Relaxed structures from a DFT study of S on Si's site at the perfect 60° dislocation in Si (Fd-3m)

They can include metastable forms and reference structures, such as a clean host or a free molecule. Learned potentials proposed many of the starting structures, and made any amorphous part.

The defect in the dipole's cell (SSi575), relaxed in r2SCAN:
576
Lattice="18.2425 -18.9558 -1.0481 21.6862 18.9558 0.6063 0 0 15.3992" pbc="T T T"
Si 23.879 -0.388 -0.216
Si 26.023 0.499 -0.204
Si 17.627 -2.761 -0.065
Si 19.82 -16.2 0.018
Si 22.106 -15.399 0.028
Si 20.054 -6.716 0.049
Si 22.267 -5.915 0.045
Si 15.478 -3.598 0.006
Si 22.114 -3.549 -0.042
Si 24.324 -2.725 -0.023
Si 15.475 -15.429 0.075
Si 15.635 -13.081 0.143
Si 22.274 -13.03 0.075
Si 24.548 -12.263 0.112
Si 17.842 -12.248 0.093
Si 17.892 -9.889 0.109
Si 24.598 -9.866 0.107
Si 20.103 -9.08 0.083
Si 13.501 -6.835 0.148
Si 26.854 -6.629 0.115
Si 15.642 -5.951 0.088
Si 29.12 -3.269 0.136
Si 11.298 -3.182 0.144
Si 13.541 -9.153 0.18
Si 26.854 -9.06 0.163
Si 29.106 -5.734 0.179
Si 11.343 -9.886 0.347
Si 10.891 -0.933 0.332
Si 31.573 -2.617 0.394
Si 9.129 -6.148 0.484
Si 38.799 -0.426 0.532
Si 6.914 -6.79 0.604
Si 9.143 -3.861 0.59
Si 32.313 -0.319 0.572
Si 34.566 0.393 0.559
Si 34.942 2.733 0.747
Si 4.991 -2.748 0.759
Si 30.79 3.877 0.949
Si 33.027 6.764 0.893
Si 5.434 -0.412 0.975
Si 7.708 0.31 1.041
Si 1.147 0.412 0.984
Si 29.358 0.737 1.024
Si 30.807 6.153 1.027
Si 8.397 2.62 1.135
Si 28.601 9.859 1.139
Si 28.713 2.97 1.233
Si 10.838 3.292 1.339
Si 10.839 5.747 1.294
Si 26.466 6.764 1.288
Si 13.087 9.065 1.313
Si 26.413 9.095 1.283
Si 24.305 13.063 1.349
Si 17.675 5.912 1.426
Si 24.302 5.936 1.377
Si 13.092 6.638 1.356
Si 19.887 6.709 1.42
Si 19.837 9.072 1.398
Si 15.344 9.863 1.376
Si 22.048 9.876 1.371
Si 22.097 12.235 1.398
Si 15.393 12.258 1.383
Si 17.667 13.02 1.422
Si 24.459 15.415 1.424
Si 15.619 2.726 1.488
Si 22.311 2.747 1.518
Si 17.827 3.547 1.503
Si 24.457 3.588 1.461
Si 17.835 15.388 1.48
Si 20.12 16.187 1.487
Si 13.973 -0.458 1.672
Si 20.559 -0.409 1.706
Si 27.34 -0.267 1.676
Si 16.111 0.388 1.656
Si 22.743 0.408 1.697
Si 18.761 -3.564 1.875
Si 25.557 -3.489 1.933
Si 14.376 -2.809 1.926
Si 20.946 -2.756 1.861
Si 16.515 -16.237 1.982
Si 18.753 -15.399 1.955
Si 18.928 -13.038 2.008
Si 21.167 -12.235 2
Si 21.222 -9.866 2.007
Si 16.8 -9.095 2.041
Si 23.46 -9.074 2.022
Si 16.743 -6.741 2.013
Si 23.427 -6.693 1.982
Si 18.927 -5.924 1.966
Si 25.663 -5.874 2.017
Si 12.364 -3.909 2.048
Si 27.801 -2.602 1.99
Si 14.584 -12.258 2.079
Si 14.617 -9.922 2.101
Si 27.975 -9.913 2.108
Si 30.234 -6.608 2.135
Si 12.436 -6.192 2.125
Si 10.238 -9.168 2.31
Si 32.527 -5.884 2.262
Si 32.655 -3.501 2.315
Si 10.231 -6.868 2.369
Si 34.999 -2.765 2.372
Si 31.275 0.688 2.418
Si 8.124 -2.954 2.55
Si 35.53 -0.438 2.488
Si 37.788 0.377 2.486
Si 5.866 -5.967 2.552
Si 5.937 -3.64 2.652
Si 33.977 3.62 2.698
Si 10.843 -0.9 2.777
Si 31.78 2.946 2.792
Si 34.068 5.948 2.789
Si 2.189 -0.398 2.91
Si 4.477 0.406 2.944
Si 8.565 -0.671 2.962
Si 4.95 2.744 3
Si 29.716 6.836 2.991
Si 29.695 9.136 3.044
Si 7.297 3.468 3.062
Si 7.419 5.861 3.094
Si 27.578 5.973 3.187
Si 9.707 6.605 3.195
Si 11.963 9.911 3.219
Si 25.32 9.911 3.201
Si 12.144 2.625 3.319
Si 27.69 3.626 3.262
Si 14.282 5.879 3.301
Si 21.009 5.915 3.347
Si 16.517 6.693 3.338
Si 23.194 6.727 3.301
Si 16.481 9.072 3.309
Si 23.139 9.08 3.286
Si 18.72 9.86 3.323
Si 18.774 12.227 3.342
Si 25.35 12.243 3.251
Si 21.014 13.028 3.334
Si 18.991 2.749 3.446
Si 25.572 2.782 3.385
Si 14.39 3.496 3.376
Si 21.174 3.556 3.423
Si 21.191 15.389 3.4
Si 23.434 16.221 3.376
Si 12.686 0.306 3.499
Si 17.228 -0.422 3.618
Si 23.975 -0.388 3.635
Si 19.395 0.402 3.601
Si 26.164 0.481 3.612
Si 22.117 -3.549 3.806
Si 17.637 -2.765 3.79
Si 24.334 -2.737 3.824
Si 19.818 -16.197 3.871
Si 15.475 -15.431 3.922
Si 22.101 -15.393 3.877
Si 22.271 -13.027 3.924
Si 17.844 -12.25 3.944
Si 20.104 -9.082 3.932
Si 20.055 -6.716 3.896
Si 15.643 -5.955 3.943
Si 22.268 -5.917 3.893
Si 15.49 -3.601 3.85
Si 11.221 -3.001 3.857
Si 15.635 -13.077 3.985
Si 24.544 -12.263 3.96
Si 17.892 -9.889 3.959
Si 24.594 -9.869 3.956
Si 26.85 -9.069 4.014
Si 26.845 -6.643 3.967
Si 29.097 -5.756 4.033
Si 29.094 -3.306 3.981
Si 13.547 -9.182 4.059
Si 13.515 -6.872 4.052
Si 11.341 -9.905 4.203
Si 31.524 -2.647 4.223
Si 9.137 -6.1 4.322
Si 32.127 -0.325 4.326
Si 6.922 -6.756 4.448
Si 9.136 -3.801 4.413
Si 38.816 -0.434 4.398
Si 34.446 0.402 4.384
Si 5.014 -2.75 4.626
Si 34.938 2.734 4.59
Si 33.021 6.743 4.748
Si 1.139 0.416 4.835
Si 30.814 3.784 4.786
Si 5.53 -0.423 4.867
Si 30.808 6.082 4.871
Si 7.876 0.289 4.98
Si 8.429 2.627 4.996
Si 28.599 9.893 4.987
Si 10.845 5.752 5.148
Si 26.443 6.818 5.075
Si 26.404 9.137 5.099
Si 10.853 3.3 5.198
Si 24.303 5.935 5.215
Si 13.095 6.641 5.207
Si 13.088 9.067 5.165
Si 19.835 9.073 5.247
Si 15.346 9.859 5.23
Si 22.048 9.879 5.218
Si 15.397 12.249 5.24
Si 22.098 12.239 5.249
Si 24.309 13.06 5.199
Si 15.604 2.726 5.332
Si 28.726 2.949 5.266
Si 17.818 3.542 5.348
Si 24.453 3.581 5.294
Si 17.669 5.91 5.274
Si 19.883 6.708 5.267
Si 17.67 13.013 5.275
Si 17.842 15.378 5.336
Si 24.472 15.416 5.283
Si 20.122 16.182 5.339
Si 22.305 2.75 5.354
Si 13.84 -0.503 5.491
Si 20.567 -0.411 5.531
Si 16.006 0.377 5.483
Si 22.738 0.409 5.503
Si 27.267 -0.319 5.646
Si 18.764 -3.569 5.728
Si 20.947 -2.759 5.708
Si 16.511 -16.235 5.833
Si 18.751 -15.403 5.809
Si 23.419 -6.702 5.834
Si 18.933 -5.928 5.817
Si 12.292 -3.74 5.81
Si 25.546 -3.505 5.786
Si 14.378 -2.811 5.762
Si 18.926 -13.042 5.862
Si 14.597 -12.276 5.934
Si 21.165 -12.24 5.854
Si 21.218 -9.871 5.859
Si 16.803 -9.095 5.892
Si 23.456 -9.082 5.873
Si 16.749 -6.74 5.864
Si 12.389 -6.065 5.941
Si 25.654 -5.887 5.871
Si 27.794 -2.637 5.852
Si 14.632 -9.95 5.961
Si 27.974 -9.912 5.96
Si 30.231 -6.609 5.989
Si 32.522 -5.875 6.108
Si 10.242 -9.147 6.15
Si 10.223 -6.844 6.209
Si 32.646 -3.488 6.155
Si 34.992 -2.76 6.214
Si 35.48 -0.426 6.305
Si 37.76 0.382 6.321
Si 31.386 0.649 6.307
Si 5.883 -5.958 6.409
Si 8.187 -2.952 6.423
Si 29.103 0.877 6.412
Si 5.983 -3.628 6.516
Si 34.005 3.623 6.556
Si 34.077 5.949 6.643
Si 31.819 2.939 6.656
Si 2.162 -0.397 6.75
Si 4.433 0.416 6.759
Si 4.945 2.748 6.844
Si 29.71 6.848 6.816
Si 8.769 -0.727 6.919
Si 7.294 3.481 6.904
Si 7.416 5.869 6.94
Si 29.702 9.148 6.877
Si 27.504 6.165 7.019
Si 9.706 6.609 7.045
Si 25.325 9.91 7.05
Si 27.571 3.881 7.054
Si 23.194 6.731 7.14
Si 23.141 9.084 7.131
Si 11.963 9.911 7.072
Si 25.363 12.246 7.1
Si 12.149 2.595 7.178
Si 25.556 2.791 7.222
Si 14.389 3.486 7.23
Si 14.28 5.873 7.154
Si 21.009 5.916 7.191
Si 16.516 6.688 7.191
Si 16.48 9.069 7.163
Si 18.719 9.857 7.175
Si 18.771 12.225 7.198
Si 21.011 13.026 7.187
Si 23.42 16.218 7.223
Si 18.985 2.748 7.289
Si 21.166 3.557 7.262
Si 21.182 15.386 7.255
Si 17.213 -0.42 7.427
Si 12.753 0.28 7.422
Si 19.386 0.4 7.419
Si 23.821 -0.401 7.482
Si 25.961 0.442 7.462
Si 17.626 -2.761 7.632
Si 19.815 -16.203 7.727
Si 22.102 -15.403 7.732
Si 20.049 -6.722 7.749
Si 22.261 -5.923 7.745
Si 15.477 -3.598 7.705
Si 22.106 -3.558 7.657
Si 24.313 -2.736 7.67
Si 15.479 -15.436 7.784
Si 15.636 -13.085 7.846
Si 22.271 -13.033 7.777
Si 17.841 -12.252 7.797
Si 24.545 -12.268 7.814
Si 17.89 -9.892 7.811
Si 24.594 -9.873 7.809
Si 20.101 -9.085 7.784
Si 13.501 -6.834 7.847
Si 26.844 -6.643 7.82
Si 15.642 -5.951 7.788
Si 29.097 -3.298 7.84
Si 11.3 -3.18 7.843
Si 13.542 -9.152 7.879
Si 26.85 -9.07 7.867
Si 29.097 -5.752 7.889
Si 11.343 -9.882 8.047
Si 10.894 -0.931 8.03
Si 31.539 -2.634 8.077
Si 9.13 -6.143 8.184
Si 32.218 -0.328 8.237
Si 6.915 -6.784 8.304
Si 9.145 -3.857 8.289
Si 38.774 -0.424 8.258
Si 34.493 0.391 8.264
Si 34.947 2.727 8.45
Si 4.992 -2.748 8.46
Si 30.8 3.845 8.607
Si 33.027 6.768 8.589
Si 5.437 -0.412 8.675
Si 7.711 0.309 8.741
Si 1.133 0.409 8.698
Si 30.811 6.13 8.704
Si 8.398 2.621 8.835
Si 28.597 9.866 8.838
Si 29.047 0.919 8.867
Si 28.634 3.171 8.957
Si 10.84 3.292 9.04
Si 10.84 5.747 8.995
Si 26.411 6.853 8.968
Si 13.087 9.066 9.017
Si 26.388 9.16 8.975
Si 24.308 13.055 9.045
Si 24.426 3.591 9.123
Si 17.676 5.912 9.125
Si 24.282 5.944 9.065
Si 13.093 6.639 9.057
Si 19.888 6.708 9.116
Si 19.838 9.07 9.096
Si 15.344 9.866 9.081
Si 22.05 9.875 9.067
Si 22.099 12.233 9.097
Si 15.39 12.262 9.093
Si 17.665 13.023 9.127
Si 24.462 15.409 9.122
Si 15.619 2.725 9.186
Si 22.28 2.754 9.202
Si 17.827 3.546 9.199
Si 17.827 15.392 9.191
Si 20.114 16.187 9.194
Si 13.977 -0.457 9.37
Si 20.504 -0.417 9.392
Si 27.167 -0.288 9.419
Si 16.117 0.389 9.352
Si 22.665 0.409 9.37
Si 18.753 -3.571 9.575
Si 25.541 -3.49 9.632
Si 14.377 -2.808 9.625
Si 20.935 -2.76 9.557
Si 16.5 -16.242 9.697
Si 18.743 -15.403 9.663
Si 18.923 -13.042 9.713
Si 21.163 -12.238 9.703
Si 21.218 -9.87 9.709
Si 16.793 -9.101 9.741
Si 23.456 -9.078 9.723
Si 16.737 -6.748 9.714
Si 23.42 -6.697 9.683
Si 18.921 -5.93 9.667
Si 25.653 -5.876 9.719
Si 12.366 -3.908 9.748
Si 27.781 -2.597 9.693
Si 14.572 -12.268 9.778
Si 14.609 -9.931 9.801
Si 27.974 -9.914 9.811
Si 30.229 -6.607 9.843
Si 12.437 -6.191 9.825
Si 10.238 -9.164 10.009
Si 32.516 -5.865 9.967
Si 32.626 -3.473 10.024
Si 10.232 -6.864 10.07
Si 34.973 -2.755 10.077
Si 31.137 0.678 10.073
Si 35.425 -0.418 10.223
Si 37.722 0.38 10.202
Si 5.867 -5.966 10.253
Si 8.126 -2.953 10.25
Si 5.94 -3.639 10.352
Si 33.951 3.601 10.391
Si 10.848 -0.899 10.476
Si 31.747 2.914 10.469
Si 34.053 5.933 10.484
Si 2.194 -0.403 10.61
Si 4.481 0.405 10.644
Si 8.57 -0.67 10.662
Si 4.952 2.743 10.701
Si 29.713 6.828 10.673
Si 29.7 9.131 10.736
Si 7.299 3.467 10.763
Si 7.419 5.86 10.795
Si 27.556 3.833 10.895
Si 27.513 6.132 10.876
Si 9.708 6.604 10.897
Si 11.962 9.911 10.923
Si 25.313 9.924 10.919
Si 12.148 2.625 11.019
Si 14.285 5.878 11.002
Si 21.004 5.917 11.049
Si 16.52 6.691 11.039
Si 23.187 6.73 10.999
Si 16.483 9.072 11.011
Si 23.136 9.083 10.986
Si 18.723 9.857 11.024
Si 18.776 12.225 11.043
Si 25.348 12.252 10.96
Si 21.017 13.025 11.035
Si 18.985 2.747 11.147
Si 25.513 2.816 11.06
Si 14.394 3.495 11.077
Si 21.166 3.559 11.122
Si 21.193 15.385 11.101
Si 23.437 16.213 11.077
Si 12.691 0.306 11.199
Si 17.22 -0.424 11.323
Si 23.825 -0.394 11.316
Si 19.384 0.401 11.309
Si 25.956 0.488 11.276
Si 22.103 -3.554 11.506
Si 17.634 -2.768 11.491
Si 24.312 -2.725 11.518
Si 19.82 -16.199 11.57
Si 15.438 -15.44 11.629
Si 22.102 -15.393 11.577
Si 22.272 -13.026 11.624
Si 17.831 -12.256 11.646
Si 20.098 -9.086 11.632
Si 20.049 -6.721 11.597
Si 15.639 -5.961 11.644
Si 22.262 -5.919 11.594
Si 15.487 -3.605 11.551
Si 11.222 -3 11.558
Si 15.618 -13.086 11.687
Si 24.545 -12.261 11.66
Si 17.885 -9.895 11.66
Si 24.594 -9.867 11.657
Si 26.849 -9.066 11.715
Si 26.842 -6.638 11.667
Si 29.087 -5.746 11.737
Si 29.083 -3.291 11.68
Si 13.538 -9.192 11.759
Si 13.511 -6.88 11.753
Si 11.332 -9.919 11.902
Si 31.488 -2.607 11.936
Si 9.138 -6.099 12.022
Si 6.924 -6.759 12.147
Si 9.137 -3.8 12.114
Si 38.808 -0.433 12.084
Si 34.296 0.412 12.137
Si 31.877 -0.244 12.17
Si 5.017 -2.75 12.326
Si 34.887 2.721 12.3
Si 33.006 6.725 12.444
Si 1.135 0.415 12.526
Si 30.796 3.759 12.47
Si 5.537 -0.425 12.565
Si 30.79 6.065 12.563
Si 7.881 0.288 12.679
S 28.915 0.919 12.744
Si 8.432 2.626 12.696
Si 28.602 9.888 12.684
Si 28.625 3.083 12.783
Si 10.847 5.751 12.848
Si 26.429 6.843 12.822
Si 26.399 9.157 12.826
Si 10.856 3.3 12.898
Si 24.291 5.95 12.921
Si 13.097 6.64 12.907
Si 13.089 9.066 12.865
Si 19.837 9.07 12.95
Si 15.346 9.864 12.928
Si 22.05 9.875 12.923
Si 15.394 12.257 12.937
Si 24.312 13.057 12.911
Si 15.608 2.725 13.035
Si 24.434 3.599 12.994
Si 17.672 5.908 12.977
Si 19.885 6.706 12.973
Si 22.1 12.235 12.95
Si 17.669 13.015 12.972
Si 17.836 15.381 13.03
Si 24.476 15.412 12.987
Si 20.12 16.182 13.035
Si 22.292 2.756 13.06
Si 17.823 3.54 13.054
Si 13.842 -0.504 13.195
Si 27.118 -0.219 13.248
Si 16.008 0.376 13.191
Si 22.711 0.415 13.232
Si 20.548 -0.412 13.251
Si 18.759 -3.573 13.43
Si 20.942 -2.759 13.412
Si 16.505 -16.234 13.526
Si 18.749 -15.4 13.504
Si 23.432 -6.679 13.533
Si 18.927 -5.933 13.518
Si 12.292 -3.742 13.511
Si 25.56 -3.447 13.483
Si 14.378 -2.813 13.463
Si 27.816 -2.535 13.541
Si 18.927 -13.039 13.558
Si 14.565 -12.301 13.635
Si 21.168 -12.233 13.552
Si 21.224 -9.862 13.558
Si 16.791 -9.107 13.592
Si 23.465 -9.066 13.573
Si 16.743 -6.749 13.564
Si 12.386 -6.068 13.641
Si 25.671 -5.848 13.568
Si 14.616 -9.969 13.661
Si 27.976 -9.91 13.658
Si 30.234 -6.604 13.685
Si 10.239 -9.155 13.849
Si 32.522 -5.862 13.804
Si 10.221 -6.85 13.908
Si 32.642 -3.47 13.85
Si 34.992 -2.755 13.908
Si 35.478 -0.421 13.98
Si 37.761 0.382 14.004
Si 5.884 -5.961 14.109
Si 8.187 -2.953 14.123
Si 5.983 -3.631 14.216
Si 30.98 0.654 14.331
Si 33.913 3.565 14.262
Si 34.037 5.905 14.344
Si 2.169 -0.397 14.438
Si 31.687 2.904 14.406
Si 4.438 0.417 14.453
Si 4.95 2.749 14.541
Si 29.717 6.836 14.518
Si 8.768 -0.728 14.619
Si 7.298 3.482 14.603
Si 7.418 5.87 14.639
Si 29.7 9.138 14.575
Si 27.538 6.08 14.712
Si 9.707 6.61 14.744
Si 27.61 3.768 14.77
Si 23.144 9.083 14.839
Si 11.964 9.915 14.769
Si 25.33 9.903 14.78
Si 25.366 12.241 14.816
Si 12.149 2.593 14.878
Si 25.538 2.814 14.928
Si 14.389 3.485 14.931
Si 14.281 5.871 14.854
Si 21.013 5.915 14.901
Si 16.516 6.687 14.89
Si 23.198 6.73 14.856
Si 16.48 9.068 14.86
Si 18.718 9.856 14.874
Si 18.772 12.224 14.893
Si 21.011 13.024 14.885
Si 21.184 15.384 14.948
Si 23.42 16.22 14.92
Si 18.993 2.748 14.999
Si 21.177 3.555 14.98
Si 17.218 -0.419 15.139
Si 12.75 0.278 15.123
Si 19.394 0.401 15.143
